crystal, space group, method, remark, result, experiment
monoclinic LaY₇O₁₂, "C2/c, #15", r2SCAN shifted to the HSE06 gap, -, refractive index n (λ → ∞) 1.90; ε_inf 3.61; real refractive index (589 nm) 1.93; birefringence Δn at long wavelengths 0.001; birefringence value (Δn) at λ = 589 nm 0.001; constringence 43, -
monoclinic Cs₄PuF₇, "C2/m, #12", r2SCAN shifted to the HSE06 gap, -, refractive index n (λ → ∞) 1.47; ε_inf 2.16; real refractive index (589 nm) 1.48; birefringence Δn at long wavelengths 0.014; birefringence value (Δn) at λ = 589 nm 0.013; constringence 63, -
rhombohedral CeSnAsN, "R-3m, #166", r2SCAN+rVV10 shifted to the HSE06 gap, -, refractive index n (λ → ∞) 4.32; ε_inf 18.6; real refractive index (589 nm) 4.18; birefringence Δn at long wavelengths 0.566; birefringence value (Δn) at λ = 589 nm 0.072; direct-transition absorption onset at α = 1 × 10⁴ cm⁻¹ 0.73 eV, -
monoclinic (NH₄)₂HAsO₄, "P2₁/c, #14", r2SCAN+rVV10 shifted to the HSE06 gap, -, refractive index n (λ → ∞) 1.56; ε_inf 2.44; real refractive index (589 nm) 1.57; birefringence Δn at long wavelengths 0.026; birefringence value (Δn) at λ = 589 nm 0.027; constringence 62, -
monoclinic Y₂NBrCl₂, "C2/m, #12", r2SCAN+rVV10 shifted to the HSE06 gap, -, refractive index n (λ → ∞) 1.99; ε_inf 3.95; real refractive index (589 nm) 2.04; birefringence Δn at long wavelengths 0.043; birefringence value (Δn) at λ = 589 nm 0.048; constringence 25, -
monoclinic LiTlSrO₃, "P2₁/m, #11", r2SCAN shifted to the HSE06 gap, -, refractive index n (λ → ∞) 2.06; ε_inf 4.23; real refractive index (589 nm) 2.15; birefringence Δn at long wavelengths 0.103; birefringence value (Δn) at λ = 589 nm 0.123; direct-transition absorption onset at α = 1 × 10⁴ cm⁻¹ 2.82 eV, -
K2Er2PaS6, C2/m, r2SCAN+rVV10 shifted to the HSE06 gap, -, refractive index n (λ → ∞) 2.12; ε_inf 4.50; real refractive index (589 nm) 2.41; birefringence Δn at long wavelengths 0.181; birefringence value (Δn) at λ = 589 nm 0.492; direct-transition absorption onset at α = 1 × 10⁴ cm⁻¹ 2.00 eV, -
GaTe, R-3m, r2SCAN+rVV10 shifted to the HSE06 gap, -, refractive index n (λ → ∞) 2.99; ε_inf 8.95; real refractive index (589 nm) 3.40; birefringence Δn at long wavelengths 0.083; birefringence value (Δn) at λ = 589 nm 0.071; direct-transition absorption onset at α = 1 × 10⁴ cm⁻¹ 1.76 eV, GaTe (C2/m): electronic permittivity = 6.2
monoclinic Cs(NH₃)OH, "C2/m, #12", r2SCAN+rVV10 shifted to the HSE06 gap, -, refractive index n (λ → ∞) 1.59; ε_inf 2.53; real refractive index (589 nm) 1.61; birefringence Δn at long wavelengths 0.011; birefringence value (Δn) at λ = 589 nm 0.013; constringence 52, -
monoclinic Mn₅TiO₁₂, "C2/m, #12", r2SCAN+U+rVV10 shifted to the HSE06 gap, -, refractive index n (λ → ∞) 2.45; ε_inf 5.98; real refractive index (589 nm) 2.59; birefringence Δn at long wavelengths 0.513; birefringence value (Δn) at λ = 589 nm 0.592; constringence 13, -
trigonal Li₂TeCl₆, "P-31m, #162", r2SCAN shifted to the HSE06 gap with spin–orbit coupling, -, refractive index n (λ → ∞) 2.12; ε_inf 4.50; real refractive index (589 nm) 2.26; birefringence Δn at long wavelengths 0.065; birefringence value (Δn) at λ = 589 nm 0.067; constringence 9.5, -
monoclinic MgAl₆O₁₀, "Cm, #8", r2SCAN shifted to the HSE06 gap, -, refractive index n (λ → ∞) 1.68; ε_inf 2.82; real refractive index (589 nm) 1.69; birefringence Δn at long wavelengths 0.004; birefringence value (Δn) at λ = 589 nm 0.004; constringence 80, "MgAl6O10 (spinel, Fd-3m): refractive index = 1.7266 (at 589 nm, synthetic)"
monoclinic FrWF₆, "C2/c, #15", r2SCAN+U shifted to the HSE06 gap, -, refractive index n (λ → ∞) 1.55; ε_inf 2.40; real refractive index (589 nm) 1.57; birefringence Δn at long wavelengths 0.018; birefringence value (Δn) at λ = 589 nm 0.021; direct-transition absorption onset at α = 1 × 10⁴ cm⁻¹ 6.05 eV, -
cubic Fr₂KTmCl₆, "Fm-3m, #225", r2SCAN+rVV10 shifted to the HSE06 gap, 4f levels left out, refractive index n (λ → ∞) 1.67; ε_inf 2.78; real refractive index (589 nm) 1.69; constringence 46; direct-transition absorption onset at α = 1 × 10⁴ cm⁻¹ 6.63 eV; theoretical energy difference ΔE (absorption onset minus band gap) 0.20 eV, -
monoclinic C₁₆H₁₄Cl₂CuN₄S₂, "P2₁/c, #14", r2SCAN+rVV10 shifted to the HSE06 gap, -, refractive index n (λ → ∞) 1.84; ε_inf 3.40; real refractive index (589 nm) 1.90; birefringence Δn at long wavelengths 0.155; birefringence value (Δn) at λ = 589 nm 0.172; constringence 21, -
triclinic NaPb₂VF₈, "P-1, #2", r2SCAN+U shifted to the HSE06 gap, -, refractive index n (λ → ∞) 1.65; ε_inf 2.71; real refractive index (589 nm) 1.67; birefringence Δn at long wavelengths 0.035; birefringence value (Δn) at λ = 589 nm 0.037; constringence 49, -
monoclinic Li₂MnP₂O₇, "P2₁/c, #14", r2SCAN+U shifted to the HSE06 gap, -, refractive index n (λ → ∞) 1.61; ε_inf 2.60; real refractive index (589 nm) 1.62; birefringence Δn at long wavelengths 0.003; birefringence value (Δn) at λ = 589 nm 0.003; constringence 76, -
Fr2AgSbI6, Fm-3m, r2SCAN+rVV10 shifted to the HSE06 gap, -, refractive index n (λ → ∞) 2.63; ε_inf 6.92; real refractive index (589 nm) 3.74; direct-transition absorption onset at α = 1 × 10⁴ cm⁻¹ 2.01 eV; theoretical energy difference ΔE (absorption onset minus band gap) 1.15 eV; direct-transition absorption onset at α = 10 × 10⁴ cm⁻¹ 2.01 eV, -
monoclinic Ba₃In₂Sb₄, "C2/c, #15", r2SCAN+rVV10 shifted to the HSE06 gap, -, refractive index n (λ → ∞) 3.31; ε_inf 11.0; real refractive index (589 nm) 4.26; birefringence Δn at long wavelengths 0.281; birefringence value (Δn) at λ = 589 nm 0.626; direct-transition absorption onset at α = 1 × 10⁴ cm⁻¹ 1.41 eV, -
orthorhombic CuAlSnSe₄, "Imma, #74", r2SCAN shifted to the HSE06 gap, -, refractive index n (λ → ∞) 3.16; ε_inf 9.97; real refractive index (589 nm) 3.04; birefringence Δn at long wavelengths 0.179; birefringence value (Δn) at λ = 589 nm 0.180; direct-transition absorption onset at α = 1 × 10⁴ cm⁻¹ 0.89 eV, -
Tl2ZnCoF6, Fm-3m, r2SCAN+U shifted to the HSE06 gap, -, refractive index n (λ → ∞) 1.82; ε_inf 3.31; real refractive index (589 nm) 1.85; constringence 35; direct-transition absorption onset at α = 1 × 10⁴ cm⁻¹ 5.11 eV; theoretical energy difference ΔE (absorption onset minus band gap) 0.38 eV, -
triclinic UCl₃·7H₂O, "P-1, #2", r2SCAN+rVV10 shifted to the HSE06 gap, -, refractive index n (λ → ∞) 1.62; ε_inf 2.63; real refractive index (589 nm) 1.65; birefringence Δn at long wavelengths 0.044; birefringence value (Δn) at λ = 589 nm 0.054; constringence 29, -
NaPb2SbBr8, P2/m, r2SCAN+rVV10 shifted to the HSE06 gap, -, refractive index n (λ → ∞) 2.24; ε_inf 5.00; real refractive index (589 nm) 2.41; birefringence Δn at long wavelengths 0.024; birefringence value (Δn) at λ = 589 nm 0.064; constringence 7.8, -
TcCl3, C2/m, r2SCAN+rVV10 shifted to the HSE06 gap, -, refractive index n (λ → ∞) 2.58; ε_inf 6.67; real refractive index (589 nm) 3.49; birefringence Δn at long wavelengths 0.938; birefringence value (Δn) at λ = 589 nm 2.178; direct-transition absorption onset at α = 1 × 10⁴ cm⁻¹ 1.82 eV, -
tetragonal NiTiTaO₆, "P4₂nm, #102", r2SCAN+U shifted to the HSE06 gap, -, refractive index n (λ → ∞) 2.49; ε_inf 6.20; real refractive index (589 nm) 2.83; birefringence Δn at long wavelengths 0.287; birefringence value (Δn) at λ = 589 nm 0.355; direct-transition absorption onset at α = 1 × 10⁴ cm⁻¹ 2.28 eV, -
monoclinic SnNTe, "P2₁/c, #14", r2SCAN+rVV10 shifted to the HSE06 gap, -, refractive index n (λ → ∞) 4.55; ε_inf 20.7; birefringence Δn at long wavelengths 2.585; birefringence value (Δn) at λ = 589 nm 1.083; direct-transition absorption onset at α = 1 × 10⁴ cm⁻¹ 0.93 eV; theoretical energy difference ΔE (absorption onset minus band gap) 0.01 eV, -
NaCoAsCl6, P312, r2SCAN+U shifted to the HSE06 gap, -, refractive index n (λ → ∞) 1.99; ε_inf 3.95; real refractive index (589 nm) 2.06; birefringence Δn at long wavelengths 0.063; birefringence value (Δn) at λ = 589 nm 0.075; constringence 18, -
monoclinic CH₃Cl₃Te, "P2₁/c, #14", r2SCAN+rVV10 shifted to the HSE06 gap, -, refractive index n (λ → ∞) 1.98; ε_inf 3.92; real refractive index (589 nm) 2.06; birefringence Δn at long wavelengths 0.245; birefringence value (Δn) at λ = 589 nm 0.288; constringence 17, -
C13H16AgBrN2, P-1, r2SCAN+rVV10 shifted to the HSE06 gap, -, refractive index n (λ → ∞) 1.76; ε_inf 3.09; real refractive index (589 nm) 1.80; birefringence Δn at long wavelengths 0.162; birefringence value (Δn) at λ = 589 nm 0.180; constringence 27, -
triclinic Eu₃AuO₆, "P-1, #2", r2SCAN shifted to the HSE06 gap, -, refractive index n (λ → ∞) 2.20; ε_inf 4.82; real refractive index (589 nm) 2.31; birefringence Δn at long wavelengths 0.268; birefringence value (Δn) at λ = 589 nm 0.328; constringence 11, -
Rb3Tl2InCl6, C2/m, r2SCAN+rVV10 shifted to the HSE06 gap, -, refractive index n (λ → ∞) 1.81; ε_inf 3.28; real refractive index (589 nm) 1.86; birefringence Δn at long wavelengths 0.003; birefringence value (Δn) at λ = 589 nm 0.003; constringence 23, -
PbReO4Cl, C2/m, r2SCAN+rVV10 shifted to the HSE06 gap, -, refractive index n (λ → ∞) 1.97; ε_inf 3.90; real refractive index (589 nm) 2.03; birefringence Δn at long wavelengths 0.111; birefringence value (Δn) at λ = 589 nm 0.125; constringence 22, -